DFT results

We ran rev-vdW-DF2 on transfer of CO from adsorbed Pt(CO) to the Pt(111) surface, leaving a Pt adatom and found that its breaking Pt-C bond distance at the TS is 2.58 Å, its magnitude of the imaginary vibrational wavenumber at the saddle point, slab kept rigid is 184 cm⁻¹, its q<sub>ads</sub>(TS), net Bader charge is -0.09 e and its zero-point energy contribution to the forward activation barrier is -0.03 eV.